DFT results

LiGeTa2O6 (R3m)
functional: DFT-r2SCAN
ΔEf: -2.42 eV/atom

Co5Pd10B(001) surface (No. 79), slab: large
functional: DFT-r2SCAN
ΔE_H2O* (r2SCAN): -0.33 eV
ΔE_NH3* (r2SCAN): -0.57 eV
E_ads(H2O) − E_ads(NH3) (r2SCAN): 0.24 eV

Rb2WS4 (rubidium tetrathiotungstate) (No. 12), (100)-oriented surface, against: water
functional: r²SCAN+rVV10
ionisation potential from a semi-local functional: 4.91 eV
electron affinity at the semilocal level: 2.77 eV

Sr2Th3Hf5N10 (No. 12)
functional: DFT-PBEsol
modulus of rigidity: 133 GPa
Young's modulus: 328 GPa

Mg11Al2O2(NH)2(CN2)9Cl2 (No. 164)
functional: DFT-HSE06
calculated band gap Eg: 0.99 eV

KSc5Ir4Au2 (P4/mmm)
functional: DFT-r2SCAN
net magnetic moment μ: 0.00 μB per atom

Zn2Ge2As3P (No. 5)
functional: DFT-r2SCAN
cell volume per atom: 21.8 Å³ per atom

Zr6AuAl2 (No. 189)
functional: r²SCAN+rVV10
net magnetic moment μ: 0.00 μB per atom

Th7Ge2S6 (No. 225)
functional: DFT-r2SCAN
cell volume per atom: 26.4 Å³ per atom

Ag8In8SbTe7S7I (P1)
functional: HSEsol
calculated band gap Eg: 0.88 eV

Ra4ThO6 (No. 167)
functional: DFT-r2SCAN
modulus of rigidity: 27 GPa
Young's modulus: 72 GPa

LiAgF4 (No. 140)
functional: r²SCAN+rVV10
net magnetic moment μ: 0.00 μB per atom

CsPd14AgBS2 (No. 1)
functional: DFT-PBEsol
crystallographic density Dx: 9.01 g/cc
energy above the lowest-energy combination of other phases: 63 meV atom⁻¹
Fermi-level density of states: 0.80 per eV per atom

TiVMoN3(10-10) surface (No. 146)
functional: DFT-r2SCAN
γ_surf: 3.28 J m⁻²

Sc2Mg3Sn3(10-12) surface (No. 193), slab: large
functional: learned potential, on a structure that it relaxed and DFT didn't
hydrogen adsorption energy predicted by a machine-learning interatomic potential on a structure optimised by the potential rather than by DFT: -0.41 eV
nitrogen adsorption energy predicted by a machine-learning interatomic potential on a structure optimised by the potential rather than by DFT: -1.55 eV
MLIP-predicted adsorption energy difference (H minus N) at the MLIP-optimized geometry without DFT reoptimization: 1.15 eV

InAl3Sb4(102) surface (No. 121)
functional: r²SCAN+rVV10
γ_surf: 0.70 J m⁻²